Computed values

r2SCAN+D3(BJ) gives PaYO4 (I41/amd, No. 141) (+1.5% equibiaxial strain in (001)) a static dielectric constant of 23.5. MS2 predicts that a two-dimensional structure of ordered PbSe0.5Te0.5 has an ionization energy of 4.42 eV. DFT (PBE) predicts that CoRuMo2Ta4 (R-3m, No. 166) has a computed band gap of 0.00 eV. r2SCAN meta-GGA predicts that C40 TaSi2 (P6422, No. 181) (-1.5% [1-100] uniaxial strain) has a lattice constant a of 4.732 Å, a lattice constant c of 6.570 Å, a density of 9.190 g/cm³, a mean distance to the nearest neighbour of 2.566 Å, a shortest distance from Ta to its first shell of neighbours of 2.600 Å and a longest distance from Ta to its first shell of neighbours of 2.825 Å. In experiments on unstrained TaSi2 (P6222), the density is 9.2 g/cm³. In experiments on unstrained TaSi2 (hexagonal, P6222), a = 4.78, c = 6.564 Å.